Computed values

Q: What does r2SCAN+rVV10 give for the (511) pyrite-type CdS2 surface (Pa-3) (remark: may be polar)?
A: The specific surface energy is 0.65 J m-2.

Q: What does DFT (r2SCAN) give for the (101) CaCoC2 surface (Amm2)?
A: The specific surface energy is 1.39 J m-2.

Task: estimate the r2SCAN+rVV10 result for the (010) NaSn3Te4 surface (Cmmm).
Answer: specific surface energy 0.31 J m-2

Task: estimate the DFT (r2SCAN) result for the (001) Cu2GeSeS2 surface (Cmc21) (remark: may be polar).
Answer: specific surface energy 0.40 J m-2

Q: What does spin-polarised G0W0 from HSE06 (with r2SCAN+U's spin-orbit coupling added) give for dirubidium manganese tetrafluoride (Rb2MnF4) (I4/mmm) (start: HSE06)?
A: The HSE06+G0W0 band gap with spin-orbit coupling is 7.34 eV, the conduction band edge spin splitting (HSE06+G0W0 with SOC) is 0.00 eV and the offset of the lowest unoccupied d level above the conduction band edge from HSE06-based G₀W₀ including spin-orbit coupling is 2.28 eV.

Task: estimate the DFT (r2SCAN) result for the (001) face of dizinc titanate (Zn2TiO4) (P4322).
Answer: VBM depth below vacuum 6.18 eV

Q: What does hybrid DFT (HSE06) give for Li4UO5 (I4/m)?
A: The calculated band gap is 4.04 eV.

Q: What does DFT (r2SCAN) give for CsAg2BiS3 (P21/c)?
A: The shear modulus is 9 GPa and the E-modulus is 25 GPa.

Q: What does r2SCAN+rVV10 give for Ca2PO3N (Pnma)?
A: The net magnetic moment μ is 0.00 Bohr magnetons per atom.

Q: What does DFT (r2SCAN) give for the (101) surface of Ba3PdZn2 (Pnma)?
A: The specific surface energy is 0.31 J m-2.

Task: estimate the DFT (r2SCAN) result for Co3CuGa4 (Pmmm).
Answer: shear modulus 69 GPa and E-modulus 182 GPa

Q: What does DFT (r2SCAN) give for Sr2IrSi (R3m)?
A: The calculated band gap is 0.00 eV.